Simulation summary

| Crystal | Space group | System | Method | Remark | Result |
|---|---|---|---|---|---|
| SiF3I adsorbed on Si-terminated tetragonal WSi2(112) | - | - | r²SCAN+rVV10//rev-vdW-DF2 | the same calculation in rev-vdW-DF2 missed its lab check on binding energies | harmonic Gibbs free energy of adsorption at 10 Pa and 200 °C 0.82 eV; harmonic Gibbs free energy of adsorption at 10 Pa and 300 °C 1.06 eV; harmonic Gibbs free energy of adsorption at 10 Pa and 400 °C 1.30 eV |
| zinc blende Si₀.₅Ge₀.₅ | F4̄3m | Ta_Si center, an ordered alloy, charge +1 | r²SCAN | such values missed their lab check; one k-point can split like atoms by about 0.3 eV | initial-state Ge 2p BE shift vs. pristine bulk (one atom, 1.9 Å from defect center) 0.32 eV; initial-state Ge 2p core-level shift (CLS) in binding energy vs. pristine bulk, mean over 2 atoms 2.2 Å from the defect centre 0.29 eV; initial-state Ge 2p BE shift vs. pristine bulk (one atom, 3.3 Å from defect center) 0.17 eV; mean Ge 2p BE shift vs. defect-free bulk in the initial-state approximation (2 atoms 3.8 Å from the defect centre, lower-valued of 2 groups at this distance) 0.48 eV; initial-state Ge 2p core-level binding energy shift relative to the pristine crystal for an atom 3.8 Å from the defect center (higher value of 2 inequivalent site types at that distance) 0.59 eV; initial-state Ge 2p BE shift vs. pristine bulk (one atom, 5.4 Å from defect center) 0.51 eV |
| wurtzite-type GaN with calcium substituted on 8.33% and titanium on 8.33% of the cation sites | - | (0001) film at -2% biaxial strain, one quasi-random Ga40Ca4Ti4N48 cell | HSE06 on r²SCAN+rVV10 geometries | this method missed its lab check | calculated electronic band gap (counting any defect levels) 2.9 eV |
| tetragonal-phase Hf₀.₅Zr₀.₅O₂ (P42/nmc) with substitutional nitrogen on 6.25% of the anion sublattice and 3.12% of oxygen sites left empty as compensating vacancies | - | stress-free, one quasi-random Hf16Zr16O58N4 cell | r²SCAN+rVV10 | not checked against measurements | short lattice constant of the pseudocubic cell 5.079 angstrom; intermediate pseudocubic lattice parameter 5.080 angstrom; longest pseudocubic axis 5.144 angstrom |
| gas-phase dissociative ionization e⁻ + InMe2Et → InMeEt + CH3⁺ + 2 e⁻ | - | - | PBE0-D3(BJ)//ωB97X-D3(BJ) | not checked against measurements | 0 K thermochemical threshold energy 12.57 eV |
| single Y atom on free-standing ML 1H-MoSe₂ with one empty Se column | - | - | RPBE on r²SCAN+rVV10 geometries | the same calculation in r2SCAN+rVV10 missed its lab check | E_ads at the most favorable site, referenced to the isolated atom, positive for binding 4.06 eV; ΔE_TS for atom permeation, referenced to the gas-phase atom -1.10 eV; lowest-energy-site energy with respect to an adatom on the pristine monolayer -2.66 eV; energy at the through-sheet saddle point with respect to an adatom on the defect-free sheet 0.30 eV |
| amorphous Al2O3 with 7.2 OH per nm² | - | etch step *Al + *OH + HCl(g) + H2O(g) → *Al-Cl + H2O(g) + H2O(g) (HCl turning OH into H2O, with H2O as the proton's relay), 1.11 nm² cell | ωB97M-V//r²SCAN+rVV10 | not checked against measurements; a barrierless path may exist; a higher saddle may lie on the way; one patch of a glass that a learned potential made; other bonds change too; the saddle covers only a later part of the step; the saddle covers only part of the step; the saddle may be that of another motion; the surface is metastable, as it has a lower form | transition-state energy relative to the adsorbed products 0.45 eV |
| amorphous SiO2 with 4.1 OH per nm², carrying the product of Ru(chd)(CO)3 → Ru(chd)(CO)2* + CO | - | H2 adsorbed, 1.45 nm² cell | transition-state theory on r²SCAN+rVV10 | not checked against measurements; one patch of a glass that a learned potential made; the precursor's own reaction is doubtful; the slab has a lower form | log10 of the pre-exponential factor for molecular desorption in s⁻¹ at 250 °C 12.0; log10(k_des/s⁻¹) for molecular desorption at 150 °C 12.9; log10(k_des/s⁻¹) for molecular desorption at 250 °C 12.8; log10(k_des/s⁻¹) for molecular desorption at 350 °C 12.6; log10(k_des/s⁻¹) for molecular desorption at 450 °C 12.5 |
| wet chemical oxidation of the Si-Ge bond in SiGe (cluster model Si(GeH₃)₂(OH)-GeH₃) by aqueous H₂O₂ | - | 3 further explicit waters, etchant at 1 mol/L, multistep oxidation | ωB97M-V/SMD//B3LYP-D4 | this method missed its lab check; ωB97M-V's barriers for Ge and SiGe are far above those from measured etch rates | gas-phase ΔE_el part of the activation Gibbs energy at 25 °C -13.0 kJ/mol; ΔΔG‡_solv (continuum model, 25 °C) 51.7 kJ/mol; ZPE correction to the activation free energy at 25 °C -1.7 kJ/mol; thermal enthalpy part of the Gibbs energy barrier at 25 °C 0.7 kJ/mol; entropic contribution (−TΔS‡) to the Gibbs free energy of activation at 25 °C 53.5 kJ/mol |
| clean ruthenium (0001) surface | - | reaction Ta(NMe2)5 → Ta(NMe2)4* + NMe2* (Ta(NMe2)5 = pentakis(dimethylamido)tantalum) at a full inhibitor layer of (dimethylamino)trimethylsilane (bound by SiMe3(NMe2) → SiC5H14N* + ½ H2; 1.9 per nm²), less one molecule per cell,, 1.57 nm² cell | rev-vdW-DF2//r²SCAN+rVV10 | not checked against measurements; an unconfirmed saddle | TS energy relative to separated reactants -0.13 eV; activation energy from the adsorbed state 1.03 eV; change in transition-state energy on inhibition, inhibited minus uninhibited, most favourable site on each surface 1.46 eV |
| SiCl₄ + bare rutile SnO₂(110) system | - | coverage 0.78 per nm², intact | ωB97M-V//r²SCAN+rVV10 | not checked against measurements; depends on the slab's thickness; at best metastable, as a reacted form is lower in r2SCAN+rVV10 | E_ads (negative for stable adsorption) -1.01 eV |
| MoO2(acac)2 adsorbed on Mo(111) | - | acac: acetylacetonate | rev-vdW-DF2 | some starts fell apart, so it may be short-lived | adsorption-induced change in zero-point energy -0.16 eV; net QTAIM charge on the adsorbate -3.08 e; ΔΦ (after minus before adsorption) at one adsorbate per 1.55 nm² -0.82 eV; upper end of the adsorbate's harmonic vibrational spectrum 3103 1/cm |
| HfBr₄ on Si(100)-(2×1) with each dimer atom capped by a single H | - | coverage 0.85 per nm², intact | rev-vdW-DF2//r²SCAN+rVV10 | not checked against measurements | E_ads (negative for stable adsorption) -0.43 eV |
| reduced-density amorphous InGaZnO₄ (ρ = 4.75 g cm⁻³) | - | O atom (bonded to 2 In and 1 Ga; 2.88 Å from the defect) at an O vacancy (charge +2; the missing O was bonded to 1 In and 2 Ga; nearest metals Ga at 1.9 Å, Ga at 2.0 Å, In at 2.4 Å, Ga at 3.3 Å and Ga at 3.5 Å) | r²SCAN | not checked against measurements; a learned potential made the glass; without the cell's charged background, about 0.2 eV higher per unit of positive charge; with the core hole its sign may differ | initial-state O 1s core-level binding energy shift relative to the O average in the defect-free film 0.63 eV; initial-state O 1s core-level binding energy shift relative to the same atom in the defect-free structure 0.70 eV |
| gaseous MoH(CO) | - | name: carbonylhydridomolybdenum | r²SCAN-D4//ωB97X-D3(BJ) | not checked against measurements | vertical ionization energy 8.21 eV; AIE 7.20 eV; electron affinity at the fixed neutral geometry 0.83 eV |
| aqueous ZrF₃-OZr(OH)₃ + H₂O₂ reaction (Zr–O cleaved, etchant O–O bond preserved, ZrO₂ cluster model) | - | 3 further explicit waters, etchant at 1 mol/L, a path on which the metal first binds the new group | ωB97M-V/SMD//B3LYP-D4 | this method missed its lab check; includes the metal's uptake of water; the metal may hold too few waters; forms with a further bridge, which can be much lower, were left out | electronic energy of the third intermediate relative to the separated reactants (with the bond whole and a new group other than water on the metal) -179.3 kJ/mol; electronic energy of the fourth transition state relative to the separated reactants (2 H transfers) -128.2 kJ/mol; electronic energy of the fourth intermediate relative to the separated reactants (with the bond whole and a new group other than water on the metal) -141.7 kJ/mol; E_el(TS5, Zr–O cleavage) − E_el(separated reactants) -123.5 kJ/mol; electronic energy of the product complex relative to the isolated reactants -158.1 kJ/mol |
| *Al(C₂H₅)₂ → *Al(C₂H₅) + *C₂H₅ on the Al-terminated (100) facet of RuAl | - | - | harmonic transition-state theory on RPBE//rev-vdW-DF2 | - | 200 °C forward rate constant, log10(k/s⁻¹) 6.2; 300 °C forward rate constant, log10(k/s⁻¹) 7.3; 400 °C forward rate constant, log10(k/s⁻¹) 8.1; log10 of the reverse reaction rate per site in s⁻¹ at unit coverages and 300 °C 8.3 |
| perovskite SrTiO₃:Ba (1 Ba_Sr per 4 f.u.) | - | (110) film clamped to the lattice of SrRuO3, space group Pm, pseudocubic axes a ≤ b | r²SCAN+rVV10 | this method missed its lab check; functionals give different space groups; for one orientation of the dopants; the cell is polar, so this may be a frozen ferroelectric's response; r2SCAN+rVV10 missed a lab check of how strain shifts anatase's soft mode; omits the quantum motion that keeps real SrTiO3 non-polar | frequency of the soft mode polarized along a 107 1/cm; soft-mode frequency ω_s in the b direction 107 1/cm; c-axis soft-mode frequency 63 1/cm; soft-mode share of the a-axis lattice permittivity 0.29; b-axis soft-mode contribution normalized to the b-axis ionic dielectric constant 0.29; soft-mode fraction of the ionic dielectric constant along c 0.97 |
| HCHO on Ir(211) | - | - | RPBE//rev-vdW-DF2 | the same calculation in rev-vdW-DF2 missed its lab check | adsorption energy (negative values indicate binding) -1.19 eV; E_f [CH₄(g)/H₂O(g)/H₂(g) reference] 1.18 eV |
| the product complex of the gas-phase ligand exchange Ga(CH3)3 + BH3 → GaH(CH3)2 + BH2CH3 | - | singlet | PW6B95-D3(BJ)//ωB97X-D3(BJ) | not checked against measurements | enthalpy minus the summed enthalpies of the isolated reactants, all at 298 K -149.3 kJ/mol |
| gas-phase dissociative ionization e⁻ + CMe → C + CH3⁺ + 2 e⁻ | - | - | B2GP-PLYP-D3(BJ)//ωB97X-D3(BJ) | not checked against measurements | 0 K thermochemical threshold energy 13.38 eV |
| surface reaction Ta((CH₃)₃CNH)(NH₂)(ads) → Ta(NH₂)(ads) + (CH₃)₃CNH(ads) on N-terminated ε-TaN(101̄1) | - | - | rev-vdW-DF2 | - | Ta-N bond length in the transition state (breaking bond) 3.24 angstrom; imaginary frequency of the transition state (magnitude, rigid slab) 76 1/cm; net adsorbate charge at the transition state from Bader analysis -0.40 e; ZPE correction to E_a,fwd -0.02 eV |
| amorphous In-Ga-Zn-O (In:Ga:Zn = 4:2:3) | - | O atom (of a hydroxyl; neighbours Zn at 2.00 Å (which has 4 O), In at 2.13 Å (6 O), In at 2.22 Å (6 O); H at 1.026 Å; 1.03 Å from the defect) at interstitial H (charge +1; as a hydroxyl; nearest metals Zn at 2.2 Å, Zn at 2.6 Å, In at 2.6 Å, In at 2.7 Å and In at 2.8 Å) | HSE06 on r²SCAN geometries | such values missed their lab check; a learned potential made the glass | ¹⁷O QCC (C_Q) -3.23 MHz; quadrupolar asymmetry parameter η_Q 0.41 |
| polar orthorhombic (Pca21) HfO2 with Gd on 12.5% of the cation sites, Si on 6.25% of the cation sites and compensating vacancies on 3.12% of the O sites | - | stress-free, one quasi-random Hf26Gd4Si2O62 cell | DFT-LDA | not checked against measurements; the polar phase is strongly distorted | Hill-averaged bulk modulus 171 GPa; shear modulus (Voigt–Reuss–Hill average) 85 GPa |